{"compound": "pre-reaction complex for the gas-phase abstraction reaction Ta(CH₃O)₅ + Cl → Ta(CH₃O)₄(HCHO) + HCl", "system": "doublet", "method": "ωB97M-V//ωB97X-D3(BJ)", "remark": "not checked against measurements", "H_rel (298 K, separated reactants as zero) [kJ/mol]": -88.8}
{"compound": "unpassivated Ag(111) surface", "system": "reaction CoCp(CO)2 → Co(C5H5)(CO)* + CO* (dissociative adsorption), 1.15 nm² cell", "method": "r2SCAN+rVV10", "remark": "this method missed its lab check on barriers", "activation barrier from the adsorbed state [eV]": 0.71, "ETS relative to separated reactants [eV]": -0.08, "reverse activation energy [eV]": 0.12, "energetic span of the reaction path (largest rise from any state to a later one) [eV]": 0.71}
{"compound": "the aqueous cleavage of the Si-N bond of SiF3-NHCH3 (a cluster model of SiCN) by acid hydrolysis with H3O⁺", "system": "3 further explicit waters, etchant at 1 mol/L, associative path", "method": "PBE0-D3(BJ)/SMD//B3LYP-D4", "remark": "this method missed its lab check; probably too high, as the hydronium must stay beside the bond; ωB97M-V's Si-N barriers are far below those from measured etch rates", "activation free energy at 25 °C (largest rise from the reactants or any earlier minimum, on or off the pathway) [kJ/mol]": 57.8, "log10 of the per-bond transition state theory rate in s⁻¹ at 25 °C in 1 M etchant": 2.7}
{"compound": "amorphous Ga-Zn oxide (Ga:Zn = 1:2)", "system": "24 Ga atoms, defect-free, quenched sample 3", "method": "r2SCAN", "remark": "not checked against measurements; a learned potential made the glass", "standard deviation of the initial-state Ga 1s core-level shift across atoms [eV]": 0.35, "most negative deviation of the initial-state gallium 1s binding energy from its mean [eV]": -0.77, "ΔBE_max(Ga 1s) (initial-state approximation, referenced to the site average) [eV]": 0.51}
{"compound": "zinc blende ZnS", "system": "V_S-Al_Zn, in its lowest form at each charge", "method": "DD-r2SCAN", "remark": "the pair may not be bound; not checked against measurements", "lowest of the three principal elastic dipole components, charge +3, Fermi level pinned to the VBM (positive = lattice dilation) [eV]": 13.8, "median eigenvalue of Pij for q = +3 and EF = Ev (positive = lattice expansion) [eV]": 13.8, "largest principal value of the elastic dipole tensor in charge state +3 with the Fermi level at the VBM (positive for lattice expansion) [eV]": 15.6}
{"compound": "the reaction Ir(cyclo[CCHCHCHCH])* → Ir* + cyclo[CCHCHCHCH]* on Si-terminated IrSi(011) (axes b < a < c) precovered with 15.3 Si per nm²", "system": "1.57 nm² cell", "method": "r2SCAN+rVV10//rev-vdW-DF2", "remark": "this method puts whole depositions too far uphill; an adsorbed state may be short-lived; the surface itself rearranges; the layer is metastable", "ΔrE for separately adsorbed species [eV]": -0.10}
{"compound": "copper dialuminide (CuAl₂)", "space_group": "No. 140", "system": "randomly distributed Sb_Al substitutional defects, 11.9 per 100 lattice sites, or 18% of the Al sites", "method": "PBEsol", "remark": "not fully relaxed", "RMS atomic displacement from lattice sites [angstrom]": 0.13, "ε_max, largest principal strain against the volume-matched perfect crystal, in any cell, ±2 pp [%]": 1.5}
{"compound": "α-alumina", "system": "Zn_Al-C_O, charge 0, spin 1/2, about C1 symmetry, nucleus: C with 1 O at 1.57 Å and 3 Al at 1.94 to 2.04 Å, part of the defect and with the most spin", "method": "r2SCAN on HSE06 geometries", "remark": "this charge is never the stable one", "∫(ρ↑ − ρ↓) dV over the atom's Voronoi cell [electrons]": 0.676}
{"compound": "gaseous RhCp(PMe3)", "system": "name: (cyclopentadienyl)(trimethylphosphine)rhodium", "method": "binary-encounter-Bethe (BEB) theory on G0W0 levels//ωB97X-D3(BJ)", "remark": "not checked against measurements; a ground state's spin is unsure", "total electron-impact ionization cross section Q_ion(8 eV) [Å²]": 0.767, "total electron-impact ionization cross section Q_ion(10 eV) [Å²]": 2.60, "total electron-impact ionization cross section Q_ion(12 eV) [Å²]": 4.67, "total electron-impact ionization cross section Q_ion(15 eV) [Å²]": 8.73, "total electron-impact ionization cross section Q_ion(20 eV) [Å²]": 16.2, "total electron-impact ionization cross section Q_ion(30 eV) [Å²]": 26.4}
{"compound": "tantalum disilicide (TaSi₂)", "space_group": "No. 180", "system": "C40 structure, in shear on (0001) along [-12-10], other stresses relaxed", "method": "r2SCAN", "stored elastic energy under 24.5% shear deformation [meV per atom]": 295.0}
{"compound": "the reaction PH* → H* + P* on Al-terminated NiAl(100)", "method": "harmonic transition-state theory on rev-vdW-DF2", "remark": "this method missed its lab check on barriers", "log10 k_fwd (s⁻¹) at 200 °C": 5.5, "log10 k_fwd (s⁻¹) at 300 °C": 6.8, "log10 k_fwd (s⁻¹) at 400 °C": 7.7, "common logarithm of the rate constant of the back reaction in s⁻¹ per site, at 300 °C and unit coverages": 0.9}
{"compound": "PtSSe (S-Pt-Se upward) on HfS₂, AbC CaB stacked heterobilayer", "system": "sites lettered from the bottom, anions in capitals, strained to a common lattice", "method": "optB86b-vdW", "remark": "not checked against measurements; sensitive to the choice of valence shells", "energy difference ΔE from the AbC AbC configuration [meV per unit cell]": 94.89, "vdW gap d_vdW (atomic plane to atomic plane) [angstrom]": 3.535}
{"compound": "amorphous In-Zn oxide (In:Zn = 1:3)", "system": "O atom (bonded to 2 In and 2 Zn; 3.83 Å from the defect) at an O vacancy (charge +2; the missing O was bonded to 4 Zn; nearest metals Zn at 1.9 Å, Zn at 2.1 Å, Zn at 2.4 Å, Zn at 2.9 Å and Zn at 2.9 Å)", "method": "LAK on r2SCAN geometries", "remark": "such values missed their lab check; a learned potential made the glass", "nuclear quadrupole coupling constant C_Q of ¹⁷O [MHz]": -3.26}
{"compound": "isolated W adatom on Cu(110) under 3% biaxial tensile strain", "method": "RPBE", "remark": "the same calculation in r2SCAN+rVV10 missed its lab check on metal adatoms; the adatom is metastable, as it's lower once it enters or rearranges the surface; functionals disagree on its spin", "Eb of the adatom relative to the free atom (negative = bound) [eV]": -3.598}
{"compound": "orthorhombic yttrium fluoride", "space_group": "No. 62", "system": "Ca_Y defect", "method": "r2SCAN with HSE06 band edges + a polaron self-interaction correction", "remark": "such peaks were too low in GaN; this method missed its lab check on levels", "photoluminescence peak energy for radiative recombination of a conduction-band electron with the defect in charge state 0 [eV]": 5.40}
{"compound": "a-SiO₂ (4.1 OH/nm²)", "system": "band of the antisymmetric deformation of CH3 bonded to Si (4 modes per cell) at the reacting site after the step O-H* + SiMe3(OEt) → O-SiMe2(OEt)* + CH4, 1.5 nm² cell", "method": "rev-vdW-DF2", "remark": "not checked against measurements; one small patch, and a learned potential made the glass; the product may have lower forms", "IR band intensity per simulation cell (electric field along the surface normal) [km/mol]": 5.9}